{"formula": "cesium dicyanamide", "sg": "No. 146", "xc": "r2SCAN", "computed bandgap [eV]": 2.75}
{"formula": "Pb₂Sb₂Te₅", "sg": "No. 164", "xc": "HSE06", "computed bandgap [eV]": 0.00}
{"formula": "Li₃NaO₈S₂", "sg": "No. 1", "xc": "HSE06", "computed bandgap [eV]": 7.53}
{"formula": "Ca₂N₃Re", "sg": "No. 15", "case": "no spin", "xc": "PBE", "computed bandgap [eV]": 1.23}